compound	space group	case	theory	binding energy (positive if they attract) (Al_Hf(0) + Cu_i(+3) → Al_Hf–Cu_i(+3)) [eV]	binding energy (positive if they attract) (Al_Hf(0) + Cu_i(+2) → Al_Hf–Cu_i(+2)) [eV]	binding energy (positive if they attract) (Al_Hf(-1) + Cu_i(+2) → Al_Hf–Cu_i(+1)) [eV]	binding energy (positive if they attract) (Al_Hf(-1) + Cu_i(+1) → Al_Hf–Cu_i(0)) [eV]	binding energy (positive if they attract) (Al_Hf(-1) + Cu_i(-1) → Al_Hf–Cu_i(-2)) [eV]
monoclinic HfO2	P21/c	Al on Hf's site next to interstitial Cu	DFT-r2SCAN	1.24	1.89	1.45	1.03	0.26